Simulation summary

Formula; Symmetry; Case; Theory; Volume per atom [Å3/atom]
GeSbSe3; #148; +1% uniaxial strain along [1-100]; BEEF-vdW; 30.3
In3GaAl2N6; #156; -2.4% biaxial strain in the (0001) plane; optPBE-vdW; 13.1